When an O atom (bonded to H and O, and to Hf of the surface; donating an H bond to F, donating an H bond to O; one of 2 alike) of intact adsorbed H2O2 on fluorinated monoclinic HfO2(001) surface with 7.6 bridging F atoms per nm² (coverage 0.95 per nm²) is calculated with r²SCAN ΔSCF on r²SCAN+rVV10 geometries (remark: not checked against measurements; one of several forms of this termination; the surface is metastable, as it has a lower form), the initial-state O 1s binding-energy shift referenced to O with H and O neighbors in gas-phase H2O2 is 1.72 eV.
We ran HSE06 ΔSCF on r²SCAN geometries on an In atom (neighbours O at 2.07, 2.16, 2.18, 2.20, 2.27 and 2.45 Å; nearest metal In at 3.12 Å) in a-In-Zn-O (cation ratio In:Zn = 2:1) (defect-free, quenched sample 3) (remark: not checked against measurements; a learned potential made the glass) and found that its ΔEB(In 3d) with respect to the pristine-film In average is -0.34 eV.
When a Si atom (in C3H9Si; bonded to 3 C, and to O of the surface) of reacted SiMe3Cl (split into C3H9Si (on O) and Cl (with no bond to the surface)) on a-Ta2O5 (4.7 OH/nm²) (coverage 0.79 per nm²) is calculated with HSE06 ΔSCF on r²SCAN+rVV10 geometries (remark: not checked against measurements; one small patch, and a learned potential made the glass; the surface is metastable, as it has a lower form; other products may be lower), the ΔBE(Si 2p3/2) vs. Si bonded to 3 C and 1 Cl in Me3SiCl(g) is -1.92 eV.
We ran r²SCAN molecular dynamics on a recoiling Si atom in Si2N2O (sinoite structure, axes c < b < a, bonded to 3 N and 1 O, 200-atom cell at 0 K, kicked about 3° off [100], 59° from pointing at a bonded neighbour, on a line that passes 1.5 Å from the N atom 0.9 Å ahead, one trajectory after a recoil of 51.4 eV) and found that its number of N lattice sites left unoccupied is 0.00, its number of O lattice sites left unoccupied is 0.00, its number of Si lattice sites left unoccupied is 1, its number of displaced atoms remaining (interstitial, off-site or antisite) is 2, its number of same-species replacements is 1 and its final PKA displacement is 5.4 angstrom.
We ran PBEsol on rescaled r²SCAN geometries on an additional F atom in a-W2C (in one cell, at the highest saddle of the easiest endless path, with nearby atoms W 2.05, W 2.05, W 2.06 Å away, without zero-point energy) (remark: not checked against measurements; an unconverged hop may be higher; for H in metallic glasses such barriers are mostly above the measured ones; a learned potential made the glass) and found that its activation energy of permeability (per atom, from F2 gas) is 1.04 eV.
We ran r²SCAN on an In atom (neighbours O at 2.11, 2.14, 2.17, 2.17, 2.20 and 2.35 Å; nearest metal Ga at 3.17 Å) in a-In-Ga-O (cation ratio In:Ga = 1:5) (defect-free, quenched sample 8) (remark: not checked against measurements; a learned potential made the glass) and found that its initial-state In 1s binding energy relative to the average for indium in the defect-free film is -0.31 eV.
We ran HSE06-D3(BJ) on r²SCAN+rVV10 geometries on one Cl atom on free-standing monolayer 1H-MoS2 with O in place of one S of the upper face (remark: barely checked against measurements) and found that its BE at the most stable site (vs. gas-phase atom, positive if bound) is 0.79 eV, its energy relative to ½ Cl2, at its deepest site is 0.53 eV and its relative stability vs an adatom on the pristine sheet at the deepest site (negative = more stable) is 0.01 eV.
We ran r²SCAN+rVV10 + harmonic transition-state theory on rescaled rev-vdW-DF2 geometries and vibrations on inward hopping of N atoms at the NiAl(110) surface with Al/Ni termination (the most weakly bound atom of an adsorbed layer of 5.7 N atoms/nm² (4 per cell), with the others left on the surface, from its most stable site up to 2.15 Å deep to that 2.15 to 4.3 Å deep) (remark: not checked against measurements) and found that its log10 k (k in s⁻¹) at 200 °C is 12.1, its log10 k (k in s⁻¹) at 300 °C is 12.3 and its log10 k (k in s⁻¹) at 400 °C is 12.4.
We ran LAK on r²SCAN geometries on a Zn atom (bonded to 4 O; 3.62 Å from the defect) at an O vacancy (charge 0; the missing O was bonded to 2 In and 2 Zn; nearest metals In at 1.5 Å, In at 2.0 Å, Zn at 2.5 Å, Zn at 2.9 Å and Zn at 3.0 Å) in a-In-Zn-O (cation ratio In:Zn = 1:3) (remark: such values missed their lab check; a learned potential made the glass; includes a lasting rearrangement of the glass) and found that its C_Q (e²qQ/h) of ⁶⁷Zn is -11.4 MHz.
We ran PBE0-D3(BJ)/SMD//B3LYP-D4 on the HCl-mediated oxidation of the Ge-H linkage of cluster GeH(SiH3)2-H (SiGe model) by H2O2 in H2O (3 further explicit waters, etchant at 1 mol/L, its parts already together, one-step oxidation) (remark: this method missed its lab check; B3LYP-D4 and ωB97M-V disagree, so the saddle may be misplaced; ωB97M-V's barriers for Ge and SiGe are far above those from measured etch rates) and found that its Gibbs free energy of activation ΔG‡ at 25 °C for the greatest climb from the reactants or any previously reached minimum is 107.3 kJ mol⁻¹ and its common logarithm of the transition-state theory (TST) rate per bond per second with 1 molar pre-associated etchant at 25 °C is -6.0.
We ran rev-vdW-DF2 on the band of the symmetric Si-O stretch of O bonded to C and Si (mixed with the skeletal bend at Si bonded to C and three O; the higher in wavenumber of 2 such; one mode per cell) at the reacting site after the step O-H* + SiPh(OMe)3 → O-SiPh(OMe)2* + MeOH on (0001)-oriented α-Al2O3 with a hydroxylated surface (15.3 bridging OH sites/nm²) (1.4 nm² cell) (remark: such values missed their lab check in r2SCAN+rVV10; the product may have lower forms) and found that its harmonic wavenumber is 718 cm^-1.
When an oxygen vacancy next to titanium replacing gallium in beta-Ga2O3 (on the Ga site with 6 O neighbours at a mean 2.00 Å and the O site with 3 Ga neighbours at a mean 1.87 Å, net spin 1 μB at charge +2 and 0 μB at charge +1, in a metastable form at charge +2) is calculated with HISS (remark: one charge is never the lowest (negative U); the pair isn't bound at some charges; this method missed its lab check), the (+/2+) double donor level above the valence band is 2.34 eV and the (+/2+) double donor level below the conduction band is 3.05 eV.
When the etch step (*O)2SiF(OH) + HF(g) + NH3(g) → (*O)2SiF2 + H2O(g) + NH3(g) (HF replacing OH, with NH3 as the proton's relay) on α-quartz SiO2(0001) with a silanol number of 9.7 OH/nm² (all geminal) (1.44 nm² cell) is calculated with transition-state theory on r²SCAN+rVV10 (remark: this method missed its lab check on barriers; a higher saddle may lie on the way; a proton is already shared or passed in the adsorbed state; the products lie above the transition state; the saddle covers only a later part of the step; the saddle may be that of another motion), the log10 of the elementary-step rate constant in s⁻¹ from the adsorbed state at T = 25 °C is 1.3, the log10 of the elementary-step rate constant in s⁻¹ from the adsorbed state at T = 250 °C is 6.9 and the log10 of the elementary-step rate constant in s⁻¹ from the adsorbed state at T = 600 °C is 10.0.
When a shorted metal-ferroelectric-metal structure of Pca2_1 Hf0.5Zr0.5O2(001) with W(110) as top and bottom electrodes (8 cation planes thick, ordered alloy, bcc W strained to fit the film, single domain, polarization counted from cubic fluorite, with Ge in place of all the outermost cations at its top interface, polarized toward the top interface, at the interface that the polarization points away from) is calculated with r²SCAN+rVV10 (remark: not checked against measurements; an interface reacted), the film–electrode spacing, measured from the outermost cations to the first electrode plane is 2.78 angstrom, the buckling of the interfacial electrode plane is 0.23 angstrom, the Bader charge summed over the near half of the electrode, per interface area is 3.17 e/nm², the ⟨q_Bader⟩ of the film's outermost O atoms is -1.26 e and the maximum vertical offset Δz of the film's O from its outermost cations (positive toward the electrode) is 1.47 angstrom.
We ran r²SCAN+rVV10 on the band of the rock of NH2 bonded to Hf and Si (mixed with the twist of NH2 bonded to Hf and Si; one mode per cell) at the reacting site after the step N-H* + Hf(NEtMe)4 → N-Hf(NEtMe)3* + HNEtMe on dimerized Si(100)-(2×1) slab with one Si–NH2 and one Si–H bond per dimer (all Si–NH2 on the same side of the row) (1.2 nm² cell) (remark: the product may have lower forms) and found that its harmonic wavenumber is 499 cm^-1 and its harmonic freq. (deuterated, H → D) is 411 cm^-1.
We ran transition-state theory on r²SCAN+rVV10 on isolated Ni_ad on Au(111) (biaxial tension, ε = 3%) (remark: not checked against measurements; functionals disagree on its spin) and found that its surface-diffusion hop rate per path, lowest-barrier direction, 25 °C is 4.8e+10 s⁻¹ and its surface-diffusion hop rate per path, lowest-barrier direction, 100 °C is 1.2e+11 s⁻¹.
We ran harmonic transition-state theory on rev-vdW-DF2 on the reaction Al(hfac)(CH3)2* → Al(CH3)2* + hfac* on Al/Cu-terminated θ-CuAl2(101) (hfac: hexafluoroacetylacetonate) (remark: this method missed its lab check on barriers; the surface itself rearranges; no saddle, and the path may rise further) and found that its 300 °C reverse rate constant per site at unit coverages, log10(k/s⁻¹) is 11.5.
We ran HISS on an O vacancy near the interface of amorphous La2O3 on amorphous HfO2 (1.2 Å into the amorphous HfO2 from interface 2, at a site bonded to 3 Hf + 1 La) (remark: one site in one model; shallow levels aren't counted; a lower structure may be missing) and found that its most stable defect charge state with the Fermi energy at the amorphous La2O3 valence-band edge is 2 e and its q at EF = E_CBM of amorphous La2O3 is 0.00 e.
We ran ωB97M-V//ωB97X-D3(BJ) on the gas-phase dissociation Pd(OH)(hfac)⁺ → Pd(hfac) + OH⁺ (hfac: hexafluoroacetylacetonato) (remark: not checked against measurements) and found that its 0 K dissociation energy is 5.90 eV.
When thermal ALD of Mo on Mo(110) using Mo(acac)3 and CH3OH (doses: 10 Pa for 2 s then 100 Pa for 10 s, with 5 s purges, acac: acetylacetonate) is calculated with a mean-field microkinetic model on RPBE//rev-vdW-DF2 (worse than guessing on published processes) (remark: this model missed its lab check; the precursor already loosens a ligand as it lands; the model has no sink for the precursor's carbon, so any that stays limits growth; no growth of Mo, with solid C favoured; that may be false, as this functional puts deposition too far uphill), the net Mo GPC at 100 °C is 0.00 atoms/nm².
When nitrogen replacing phosphorus in InAl3P4 in P-43m, cubic (an ordered alloy) is calculated with r²SCAN, the nitrogen Bader net charge at a total defect charge of 0 is -2.24 e.
We ran r²SCAN on Cl segregated to the coincidence interface between Cu(111) and W(110) (one solute atom per 1.11 nm², matched at 10:8 surface cells, rotated by 5.3°, W strained by -0.3% and -2.3%) (remark: not checked against measurements; an idealized interface, with no sites tried inside the W; the conductor would break within itself first) and found that its surface segregation energy, substitutional solute in bulk Cu to the Cu fracture surface, negative if bound is -3.83 eV.
When iridium replacing aluminum in Al7BN8 in Cm, monoclinic (an ordered alloy, on the 4b site with 4 N neighbours at a mean 1.90 Å) is calculated with r²SCAN with HSE06 band edges (remark: spin-orbit coupling matters here, and is left out; less sure for a partly filled d or f shell; the host's gap may be too narrow), the (2-/-) double acceptor level above the valence band is 3.47 eV, the (2-/-) double acceptor level below the conduction band is 1.61 eV, the (3-/2-) triple acceptor level above the valence band is 4.13 eV and the (3-/2-) triple acceptor level below the conduction band is 0.95 eV.
We ran harmonic transition-state theory on RPBE//rev-vdW-DF2 on the elementary step CH3CH2CCH* → CH3CH2CC* + H* at the Co/Si-terminated (110) surface of CoSi2 and found that its log₁₀ of the forward rate constant kf (s⁻¹) at 200 °C is -4.0, its log₁₀ of the forward rate constant kf (s⁻¹) at 300 °C is -1.0, its log₁₀ of the forward rate constant kf (s⁻¹) at 400 °C is 1.2, its 300 °C reverse rate constant per site at unit coverages, log10(k/s⁻¹) is 6.1 and its log10 γ at 300 °C, γ = reaction probability per gas-surface collision is -5.3.